At the rev-vdW-DF2//r²SCAN+rVV10 level, the reaction MoO2Cl2 → MoO2Cl* + Cl* (dissociative adsorption) on bare Ni(111) (0.83 nm² cell) (remark: not checked against measurements) shows a reaction energy (from the separated reactants to the product) of -2.09 eV and a reaction energy (from the separated reactants to the product, at the best site found) of -2.38 eV.